Computed values

r²SCAN+rVV10 run on ZnCN2 (#166) finished: Hill shear modulus = 31.20 GPa, Young's modulus (Voigt–Reuss–Hill average) = 86.63 GPa, frequency of the highest optical mode at Γ in the computed cell = 2076 cm-1, Poisson's ratio (Hill) = 0.388
SevenNet-0 (machine-learned potential) run on MgZrPbO5 (#2) finished: Hill shear modulus = 47.23 GPa, Young's modulus (Voigt–Reuss–Hill average) = 125.3 GPa, Poisson's ratio (Hill) = 0.327, isotropic aggregate VP = 5.396 km/s, transverse acoustic velocity vT in polycrystalline form = 2.737 km/s, Debye temperature (elastic) = 385.9 K
PET-OMat-S (machine-learned potential) run on InGaNAs (#26) finished: Hill shear modulus = 36.28 GPa, Young's modulus (Voigt–Reuss–Hill average) = 94.88 GPa, Poisson's ratio (Hill) = 0.307, Vickers hardness (empirical model) = 5.478 GPa, isotropic aggregate VP = 4.722 km/s, transverse acoustic velocity vT in polycrystalline form = 2.489 km/s
PET-OMat-S (machine-learned potential) run on LiCuGa2SeS3 (#8) finished: Hill shear modulus = 29.24 GPa, Young's modulus (Voigt–Reuss–Hill average) = 74.98 GPa, frequency of the highest optical mode at Γ in the computed cell = 406.1 cm-1, mixing energy relative to LiCuGa2Se4 and LiCuGa2S4 in the I-42m structure = 4.120 meV atom⁻¹, Poisson's ratio (Hill) = 0.282, isotropic aggregate VP = 4.950 km/s
EAM (force field) run on Pd2Ag2Al (#139) (remark: doubtful: it relaxed to a cell whose proportions differ from the given one's by over 8%) finished: Hill shear modulus = 39.54 GPa, Young's modulus (Voigt–Reuss–Hill average) = 107.4 GPa, c11 = 201.4 GPa, c12 = 80.35 GPa, c13 = 106.6 GPa, c33 = 146.8 GPa
PET-OMAD-S+D3(BJ) (machine-learned potential) run on AuC2N3 (#63) finished: Hill shear modulus = 11.51 GPa, Young's modulus (Voigt–Reuss–Hill average) = 30.59 GPa, Poisson's ratio (Hill) = 0.329
PET-OMAD-S (machine-learned potential) run on Be3ZnS2Se2 (#160) finished: Hill shear modulus = 47.04 GPa, Young's modulus (Voigt–Reuss–Hill average) = 117.6 GPa, c11 = 142.5 GPa, c12 = 45.80 GPa, c13 = 39.09 GPa, c33 = 174.8 GPa
SevenNet-0 (machine-learned potential) run on HfTiCoNi (#38) finished: Hill shear modulus = 21.26 GPa, Young's modulus (Voigt–Reuss–Hill average) = 60.83 GPa, Poisson's ratio (Hill) = 0.430, isotropic aggregate VP = 4.271 km/s, transverse acoustic velocity vT in polycrystalline form = 1.493 km/s, Debye temperature (elastic) = 205.0 K
DFT-PBEsol run on CsHS3 (#4) finished: Hill shear modulus = 4.77 GPa, Young's modulus (Voigt–Reuss–Hill average) = 12.49 GPa, Poisson's ratio (Hill) = 0.308, isotropic aggregate VP = 2.453 km/s, transverse acoustic velocity vT in polycrystalline form = 1.292 km/s
MACE-MPA-0 (machine-learned potential) run on Cs2LuAgBr6 (#225) finished: Hill shear modulus = 7.82 GPa, Young's modulus (Voigt–Reuss–Hill average) = 20.81 GPa, c11 = 30.52 GPa, c12 = 15.53 GPa, c44 = 8.04 GPa, Poisson's ratio (Hill) = 0.331
PET-OMAD-S (machine-learned potential) run on ordered Sr0.5Ca0.5MoO4 (#82) finished: Hill shear modulus = 33.63 GPa, Young's modulus (Voigt–Reuss–Hill average) = 87.71 GPa, frequency of the highest optical mode at Γ in the computed cell = 871.8 cm-1, Poisson's ratio (Hill) = 0.304, isotropic aggregate VP = 5.112 km/s, transverse acoustic velocity vT in polycrystalline form = 2.713 km/s
DFT-PBEsol run on ordered K2Se0.5Te0.5 (#123) finished: Hill shear modulus = 7.70 GPa, Young's modulus (Voigt–Reuss–Hill average) = 19.85 GPa, c11 = 25.52 GPa, c12 = 11.15 GPa, c13 = 9.99 GPa
PET-OMAD-S (machine-learned potential) run on ZrSnTaSe4Te2 (Cm) finished: Hill shear modulus = 15.43 GPa, Young's modulus (Voigt–Reuss–Hill average) = 37.79 GPa, frequency of the highest optical mode at Γ in the computed cell = 236.5 cm-1, Poisson's ratio (Hill) = 0.225, isotropic aggregate VP = 2.549 km/s, transverse acoustic velocity vT in polycrystalline form = 1.518 km/s
MACE-MPA-0 (machine-learned potential) run on Sc3PtIn2 (P4/mmm) finished: Hill shear modulus = 29.34 GPa, Young's modulus (Voigt–Reuss–Hill average) = 77.38 GPa, c11 = 104.7 GPa, c12 = 46.59 GPa, c13 = 65.57 GPa, c33 = 77.21 GPa
MACE-MPA-0 (machine-learned potential) run on Sc4PdPt3Zn2 (#8) finished: Hill shear modulus = 30.90 GPa, Young's modulus (Voigt–Reuss–Hill average) = 84.58 GPa, frequency of the highest optical mode at Γ in the computed cell = 245.0 cm-1, mixing energy relative to Sc2Pd2Zn and Sc2Pt2Zn in the Immm structure = -4.991 meV atom⁻¹, Poisson's ratio (Hill) = 0.369, isotropic aggregate VP = 4.049 km/s
MACE-MPA-0 (machine-learned potential) run on Pb3Zn2S2Te3 (#8) finished: Hill shear modulus = 7.10 GPa, Young's modulus (Voigt–Reuss–Hill average) = 18.54 GPa, Poisson's ratio (Hill) = 0.305, isotropic aggregate VP = 2.031 km/s, transverse acoustic velocity vT in polycrystalline form = 1.076 km/s, Debye temperature (elastic) = 112.2 K
PET-MAD-S 1.6 (machine-learned potential) run on Sn5Pb3Si2 (Cm) finished: Hill shear modulus = 18.09 GPa, Young's modulus (Voigt–Reuss–Hill average) = 47.53 GPa, Poisson's ratio (Hill) = 0.314, isotropic aggregate VP = 3.258 km/s, transverse acoustic velocity vT in polycrystalline form = 1.698 km/s, Debye temperature (elastic) = 175.2 K
MACE-MPA-0 (machine-learned potential) run on Ag2CdSiSe2Te2 (#5) finished: Hill shear modulus = 12.45 GPa, Young's modulus (Voigt–Reuss–Hill average) = 33.79 GPa, frequency of the highest optical mode at Γ in the computed cell = 340.1 cm-1, Poisson's ratio (Hill) = 0.358, isotropic aggregate VP = 3.221 km/s, transverse acoustic velocity vT in polycrystalline form = 1.517 km/s
MACE-MPA-0 (machine-learned potential) run on BaLaIn4 (#191) finished: Hill shear modulus = 17.65 GPa, Young's modulus (Voigt–Reuss–Hill average) = 43.33 GPa, c11 = 67.68 GPa, c12 = 16.05 GPa, c13 = 19.82 GPa, c33 = 23.53 GPa
PET-OMAD-S (machine-learned potential) run on ordered Hf0.5Zr0.5Al (#38) finished: Hill shear modulus = 64.52 GPa, Young's modulus (Voigt–Reuss–Hill average) = 160.5 GPa, Poisson's ratio (Hill) = 0.244, isotropic aggregate VP = 5.171 km/s, transverse acoustic velocity vT in polycrystalline form = 3.010 km/s, Debye temperature (elastic) = 373.4 K
PET-OMAD-S (machine-learned potential) run on CdIn2GeAs4 (#121) finished: Hill shear modulus = 26.32 GPa, Young's modulus (Voigt–Reuss–Hill average) = 68.34 GPa, c11 = 80.82 GPa, c12 = 45.48 GPa, c13 = 44.77 GPa, c33 = 76.58 GPa
PET-MAD-S 1.6 (machine-learned potential) run on Li8Po3Te (#221) finished: Hill shear modulus = 16.64 GPa, Young's modulus (Voigt–Reuss–Hill average) = 40.94 GPa, frequency of the highest optical mode at Γ in the computed cell = 378.3 cm-1, mixing energy relative to Li2Po and Li2Te in the Fm-3m structure = 1.397 meV atom⁻¹, Poisson's ratio (Hill) = 0.230, isotropic aggregate VP = 3.226 km/s
PET-OMat-S (machine-learned potential) run on ordered HgS0.25Se0.5Te0.25 (#156) finished: Hill shear modulus = 13.59 GPa, Young's modulus (Voigt–Reuss–Hill average) = 36.57 GPa, c11 = 57.08 GPa, c12 = 32.39 GPa, c13 = 26.73 GPa, c33 = 70.30 GPa
DFT-PBEsol run on CaMg2NP (#123) finished: Hill shear modulus = 70.14 GPa, Young's modulus (Voigt–Reuss–Hill average) = 164.6 GPa, c11 = 183.1 GPa, c12 = 56.53 GPa, c13 = 25.50 GPa
rVV10 run on InGa2TeSSe (#8) finished: Hill shear modulus = 13.00 GPa, Young's modulus (Voigt–Reuss–Hill average) = 33.24 GPa, frequency of the highest optical mode at Γ in the computed cell = 298.3 cm-1, mixing energy relative to InGa2Te2Se and InGa2S2Se in the Cm structure = 10.35 meV atom⁻¹, Poisson's ratio (Hill) = 0.279
DFT-PBEsol run on CaSnSe2 (P4/mmm) finished: Hill shear modulus = 29.49 GPa, Young's modulus (Voigt–Reuss–Hill average) = 74.94 GPa, c11 = 95.90 GPa, c12 = 50.44 GPa, c13 = 16.27 GPa, c33 = 132.6 GPa
PET-OMAD-S (machine-learned potential) run on Na8SeO3 (Pm-3m) finished: Hill shear modulus = 21.46 GPa, Young's modulus (Voigt–Reuss–Hill average) = 54.06 GPa, frequency of the highest optical mode at Γ in the computed cell = 325.9 cm-1, Poisson's ratio (Hill) = 0.260, isotropic aggregate VP = 5.116 km/s, transverse acoustic velocity vT in polycrystalline form = 2.915 km/s
DFT-PBEsol run on LaGaOSe2 (#57) finished: Hill shear modulus = 38.64 GPa, Young's modulus (Voigt–Reuss–Hill average) = 99.05 GPa, frequency of the highest optical mode at Γ in the computed cell = 647.4 cm-1, Poisson's ratio (Hill) = 0.282, isotropic aggregate VP = 4.443 km/s, transverse acoustic velocity vT in polycrystalline form = 2.449 km/s
PET-OMAD-S (machine-learned potential) run on ordered TiPtSi0.75Ge0.25 (#215) finished: Hill shear modulus = 66.41 GPa, Young's modulus (Voigt–Reuss–Hill average) = 176.3 GPa, frequency of the highest optical mode at Γ in the computed cell = 367.0 cm-1, mixing energy relative to TiPtGe and TiPtSi in the F-43m structure = -0.398 meV atom⁻¹, Poisson's ratio (Hill) = 0.327, isotropic aggregate VP = 5.268 km/s
DFT (LDA) run on SrPbCl4 (P4/mmm) finished: Hill shear modulus = 15.39 GPa, Young's modulus (Voigt–Reuss–Hill average) = 41.65 GPa, c11 = 66.72 GPa, c12 = 45.24 GPa, c13 = 29.78 GPa
PET-MAD-S 1.6 (machine-learned potential) run on MgLaIrGe2 (#119) finished: Hill shear modulus = 40.59 GPa, Young's modulus (Voigt–Reuss–Hill average) = 106.3 GPa, c11 = 135.3 GPa, c12 = 66.56 GPa, c13 = 76.16 GPa, c33 = 127.0 GPa
PET-OMAD-S (machine-learned potential) run on TaB4 (#194) finished: Hill shear modulus = 152.9 GPa, Young's modulus (Voigt–Reuss–Hill average) = 378.0 GPa, c11 = 399.1 GPa, c12 = 136.7 GPa, c13 = 91.82 GPa, c33 = 769.0 GPa